1. Sc-Pt-Ga compound ScPt2Ga (#123): HSE06 hybrid DFT volume 16.2 A^3/atom